Calculated properties

rock-salt yttrium(III) phosphide (Fm-3m, no. 225), r2SCAN structure
functional: DFT-PBEsol
resistivity–mean free path product, constant-λ approximation: 61.6 ×10⁻¹⁶ Ω m²

L12 scandium trialuminide (Pm-3m, no. 221)
functional: DFT-PBEsol
remark: not checked against measurements
resistivity–mean free path product, constant-λ approximation: 13.1 ×10⁻¹⁶ Ω m²

V<sub>3</sub>Zn<sub>2</sub>N (P4<sub>1</sub>32, no. 213), r2SCAN structure
functional: hybrid DFT (HSE06)
remark: this method found a gap on its coarse mesh, which may be false
resistivity–mean free path product, constant-λ approximation: 52.8 ×10⁻¹⁶ Ω m²

YIrSn (Pnma, no. 62), r2SCAN structure, axes b < a < c
functional: DFT (r2SCAN)
resistivity–mean free path product for transport along a, constant-λ approximation: 13.0 ×10⁻¹⁶ Ω m²
resistivity–mean free path product for transport along b, constant-λ approximation: 16.0 ×10⁻¹⁶ Ω m²
ρ₀λ product along c (constant mean free path approximation): 30.5 ×10⁻¹⁶ Ω m²
ratio λ/⟨σ⟩ of mean free path to direction-averaged conductivity (constant λ): 17.4 ×10⁻¹⁶ Ω m²

Pt<sub>5</sub>SnP (P4/mmm, no. 123), r2SCAN structure
functional: r2SCAN with spin–orbit coupling
remark: the lattice has imaginary phonons at 295 K in one or more functionals
resistivity–mean free path product for transport along a, constant-λ approximation: 20.2 ×10⁻¹⁶ Ω m²
ρ₀λ product along c (constant mean free path approximation): 13.6 ×10⁻¹⁶ Ω m²
ratio λ/⟨σ⟩ of mean free path to direction-averaged conductivity (constant λ): 17.4 ×10⁻¹⁶ Ω m²

TiIrGe (Pnma, no. 62), r2SCAN structure, axes b < a < c
functional: DFT-PBEsol
resistivity–mean free path product for transport along a, constant-λ approximation: 21.9 ×10⁻¹⁶ Ω m²
resistivity–mean free path product for transport along b, constant-λ approximation: 19.8 ×10⁻¹⁶ Ω m²
ρ₀λ product along c (constant mean free path approximation): 12.5 ×10⁻¹⁶ Ω m²
ratio λ/⟨σ⟩ of mean free path to direction-averaged conductivity (constant λ): 17.0 ×10⁻¹⁶ Ω m²

LaRhIn<sub>2</sub> (Cmcm, no. 63), r2SCAN structure, axes a < c < b
functional: r2SCAN with spin–orbit coupling
resistivity–mean free path product for transport along a, constant-λ approximation: 22.2 ×10⁻¹⁶ Ω m²
resistivity–mean free path product for transport along b, constant-λ approximation: 21.0 ×10⁻¹⁶ Ω m²
ρ₀λ product along c (constant mean free path approximation): 18.0 ×10⁻¹⁶ Ω m²
ratio λ/⟨σ⟩ of mean free path to direction-averaged conductivity (constant λ): 20.2 ×10⁻¹⁶ Ω m²

Hf<sub>2</sub>Ni<sub>3</sub>Si<sub>4</sub> (Cmce, no. 64), r2SCAN structure, axes a < c < b
functional: DFT-PBEsol
resistivity–mean free path product for transport along a, constant-λ approximation: 14.5 ×10⁻¹⁶ Ω m²
resistivity–mean free path product for transport along b, constant-λ approximation: 35.8 ×10⁻¹⁶ Ω m²
ρ₀λ product along c (constant mean free path approximation): 19.5 ×10⁻¹⁶ Ω m²
ratio λ/⟨σ⟩ of mean free path to direction-averaged conductivity (constant λ): 20.3 ×10⁻¹⁶ Ω m²

Sc<sub>4</sub>Rh<sub>7</sub>Ge<sub>6</sub> (Im-3m, no. 229), r2SCAN structure
functional: hybrid DFT (HSE06)
resistivity–mean free path product, constant-λ approximation: 22.8 ×10⁻¹⁶ Ω m²

Au<sub>2</sub>HfAl (Fm-3m, no. 225), r2SCAN structure
functional: DFT (r2SCAN)
remark: the lattice has imaginary phonons at 295 K in one or more functionals
resistivity–mean free path product, constant-λ approximation: 13.6 ×10⁻¹⁶ Ω m²

Ni3ZnB2 (C2/m), r2SCAN structure, axes b < c < a
functional: DFT-PBEsol
ratio λ/⟨σ⟩ of mean free path to direction-averaged conductivity (constant λ): 14.4 ×10⁻¹⁶ Ω m²

NbRh (P2/m, no. 10), r2SCAN structure, axes b < a < c
functional: DFT (r2SCAN)
remark: the lattice has imaginary phonons at 295 K in one or more functionals
ratio λ/⟨σ⟩ of mean free path to direction-averaged conductivity (constant λ): 7.78 ×10⁻¹⁶ Ω m²